{"compound": "β-Si3N4(10-10) with 4.5 NH2 and 4.5 NH per nm²", "system": "surface Si atom (bonded to 3 N, and to S of the adsorbate; 1.7 Å below the adsorbate-free surface's top heavy atom) beside the adsorbed product of the step NH2* + H2S → SH* + NH3, coverage 0.76 per nm²", "method": "PBEsol ΔSCF on r²SCAN+rVV10 geometries", "remark": "its lab check passed, but had no case like this; the product may have lower forms", "EB(Si 2p3/2) (adsorbate-free surface E_vac = 0, calibrated to one experimental line) [eV]": 105.67, "XPS chemical shift of Si 2p3/2 from the substrate component [eV]": 0.22}
{"compound": "reaction Ir(cod)(Cp)* → Ir(Cp)* + cod* on Ir(111) precovered with 1.2 (Cp) per nm²", "system": "1.61 nm² cell, cod: 1,5-cyclooctadiene", "method": "harmonic transition-state theory on RPBE//rev-vdW-DF2", "remark": "a stray imaginary mode, so a lower structure may lie near; DFT didn't follow the whole path; may be too fast, as any rise to the separated fragments isn't counted; the reactant is unbound in this method, so this means little", "log10(k1/s⁻¹), forward step, T = 200 °C": -14.0, "log10(k1/s⁻¹), forward step, T = 300 °C": -9.1, "log10(k1/s⁻¹), forward step, T = 400 °C": -5.7}
{"compound": "clean (100) surface of TiN", "system": "one impact of a neutral 5 eV O atom, incident along the normal, aimed at a point 0.1 Å from the highest Ti atom, on a line that passes 0.10 Å from Ti 0.2 Å below the top and 0.10 Å from N 2.2 Å below the top, slab at 0 K, at the moment of the greatest force on the projectile", "method": "r²SCAN molecular dynamics", "remark": "one trajectory, not a mean", "F_net on the projectile [eV/Å]": 57.7, "d(projectile–nearest Ti) [Å]": 1.20, "depth of the incident particle beneath the highest host atom (negative when above) [Å]": -1.18}
{"compound": "gas-phase proton-transfer reaction SiH₂ClCH₃ + H₂ → SiH₃Cl + CH₄", "method": "ωB97X-D3(BJ)", "entropy of activation at 298 K and 1 bar (singlet pathway, from separated reactants) [J/(mol K)]": -124.2, "ΔE_ZPE (singlet TS minus separated reactants) [kJ mol⁻¹]": 13.5}
{"compound": "SiC", "space_group": "No. 186", "system": "chlorine on the carbon sublattice at a threading edge dislocation with b = 1/3⟨11-20⟩, 4H stacking, [0001] line with b = 1/3⟨11-20⟩, glide on (11̄00), lowest-energy reconstruction found for the core, single defect per 10.1 Å length of dislocation", "method": "r2SCAN", "remark": "not checked against measurements", "+3/+2 charge-state transition energy in the bulk crystal, away from the dislocation, referenced to the bulk valence band edge [eV]": 1.36, "+2/+1 charge-state transition energy in the bulk crystal, away from the dislocation, referenced to the bulk valence band edge [eV]": 1.85, "+1/0 charge-state transition energy in the bulk crystal, away from the dislocation, referenced to the bulk valence band edge [eV]": 2.00, "0/-1 charge-state transition energy in the bulk crystal, away from the dislocation, referenced to the bulk valence band edge [eV]": 2.46}
{"compound": "vacuum-separated HfO₂ (100) slab containing 6 cation planes and constructed from the non-centrosymmetric orthorhombic structure (space group Pca2_1)", "system": "polar c axis, 1×2 surface cell (51 Å²), unpassivated, 1 Be_Hf + 1 V_O per cell, Be in the subsurface (second) cation layer", "method": "one-shot HSE06 on r²SCAN+rVV10 orbitals and geometries", "remark": "not checked against measurements; the k-mesh can miss a band edge", "depth of the valence band maximum below the vacuum level of the face near the dopants [eV]": 8.64, "IE (face away from the dopants) [eV]": 8.45, "electron affinity (EA) at the face closest to the dopants [eV]": 3.08, "EEA at the face opposite the dopant side [eV]": 2.89, "calculated energy band gap (counting any surface states) [eV]": 5.6}
{"compound": "boron in-diffusion at Mo(111)", "system": "boron at 1.9 atoms per nm², moving from its lowest energy minimum at depths up to 2.15 Å to its lowest at depths of 2.15 to 4.3 Å", "method": "BEEF-vdW on rescaled rev-vdW-DF2 geometries", "remark": "not checked against measurements; a host atom moved far off its site", "overall ΔE‡ (no ZPE correction) [eV]": 2.02}
{"compound": "α-cristobalite SiO₂(101) with a single-silanol density of 4.9 nm⁻²", "system": "reaction O-H* + SiI4 → O-SiI3* + HI (first ligand exchange), periodic cell with a 1.63 nm² cross section", "method": "r²SCAN+rVV10", "remark": "so low a frequency is only rough", "lower bound on the magnitude of the TS imaginary frequency [cm^-1]": 33}
{"compound": "the reaction AlH(Me-amd)* → AlH* + Me-amd* on Al-terminated NiAl(100)", "system": "Me-amd: N,N'-dimethylacetamidinate", "method": "optB88-vdW//rev-vdW-DF2", "remark": "the same calculation in rev-vdW-DF2 missed its lab check", "activation barrier relative to the adsorbed reactant [eV]": 0.72}
{"compound": "uncovered (111) face of palladium", "system": "C atom (bonded to H and 2 O) of intact adsorbed HCOOH, coverage = 0.95/nm2", "method": "PBEsol ΔSCF on r²SCAN+rVV10 geometries", "C 1s BE (vs. EF, one-point calibration to experiment) [eV]": 287.41}
{"compound": "a free-standing (101) film of 6 cation layers cut from tetragonal (P42/nmc) Hf0.5Zr0.5O2", "system": "indexed on a 3.6 × 3.6 × 5.2 Å cell, Hf and Zr in alternate planes, bare, doped with 1 Zn for Hf and 1 O vacancy per 45 Å² cell, dopants in the outermost cation layer", "method": "r²SCAN+rVV10", "remark": "not checked against measurements; the doped film is only metastable; the k-mesh can miss a band edge", "depth of the valence band maximum below the vacuum level of the face near the dopants [eV]": 6.64, "IE (face away from the dopants) [eV]": 6.72, "electron affinity (EA) at the face closest to the dopants [eV]": 2.86, "EEA at the face opposite the dopant side [eV]": 2.95, "calculated energy band gap (counting any surface states) [eV]": 3.8}
{"compound": "indium gallium oxide (amorphous, 1 In per 5 Ga)", "system": "O atom (bonded to 1 In and 2 Ga at 1.83 to 2.14 Å), pristine structure from quench run 4", "method": "HSE06 on r²SCAN geometries", "remark": "such values missed their lab check; a learned potential made the glass", "¹⁷O QCC (C_Q) [MHz]": 4.12}
{"compound": "clean (110) surface of InP", "system": "reaction Zn(C2H5)2(g) → ZnC2H5* + C2H5* (dissociative adsorption; ZnC2H5 goes to the P atom and C2H5 to the In atom) at two bonded surface atoms (bare In and bare P), periodic cell with a 1.47 nm² cross section", "method": "r²SCAN+rVV10", "remark": "charges from the smooth valence density", "q_Bader(reacting P) at the TS [e]": -0.96, "q_Bader(reacting In) at the TS [e]": 0.93, "q_Bader(reacting Zn) at the TS [e]": 0.78, "q_Bader(reacting C) at the TS [e]": -0.35}
{"compound": "clean MgO(100) after replacing O with 2 F at 0.7 nm⁻²", "system": "recoil ejection of F from the surface, F recoil perpendicular to and away from the surface, outermost site, 2 F–Mg surface bonds, cell area 1.41 nm², 0 K", "method": "HSE06 on r²SCAN geometries", "remark": "not checked against measurements", "unrelaxed removal energy of neutral F (all atoms fixed) [eV]": 6.70}
{"compound": "hydrogenated amorphous silicon, with 10% H (modelled as H12Si108)", "system": "reaction Si-H + NH3 → Si-NH2 + H2 of one molecule with one Si-H bond, at one 1.5 Å bond picked as typical, with the attacked Si bonded to H at 1.50, Si at 2.30, Si at 2.32 and Si at 2.32 Å, and the leaving H to 1 Si", "method": "rev-vdW-DF2 on r²SCAN+rVV10 geometries", "remark": "barely checked against measurements; a learned potential made the glass; some cells of the glass have a lower form; probably about 0.2 eV too low, to judge by coupled cluster on molecules; the highest of 2 saddles", "energy of the activated complex relative to the free gas and the bare glass [eV]": 0.97}
{"compound": "bixbyite In₂O₃", "system": "V_O-N_O pair, total spin moment of 1 μB in the +2 charge state and 0 μB in the +1 charge state, with a metastable structure in the +2 charge state", "method": "HISS", "remark": "one charge is never the lowest (negative U); such values missed their lab check", "relaxation energy in charge state +2, from the equilibrium geometry of charge state +1 [eV]": 1.10, "dimensionless Huang–Rhys coupling constant S for the defect relaxing in charge state +2 from its charge +1 geometry": 43, "effective vibrational energy ħΩ of the charge +2 state along the +2/+1 configuration coordinate [meV]": 22, "relaxation energy in charge state +1, from the equilibrium geometry of charge state +2 [eV]": 1.35, "dimensionless Huang–Rhys coupling constant S for the defect relaxing in charge state +1 from its charge +2 geometry": 39, "effective vibrational energy ħΩ of the charge +1 state along the +2/+1 configuration coordinate [meV]": 32}